Computed values

Within PBE, an atomically thin sheet of ordered Zr0.5Ti0.5SSe (Pm) (2 layers) is found to have a work function φ of 5.4 eV.
Within PBE, the (010) Ni3Al2Sb2 surface (Cm) (9.8 Å film) is found to have a work function φ of 4.6 eV.
the (110) RuNiAgAl2 surface (I4mm) (8.4 Å film) was studied in PBEsol, where its work function φ equals 4.8 eV.
Within PBEsol, the (010) WMo2 surface (Cmmm) (13.2 Å film) is found to have a work function φ of 5.0 eV.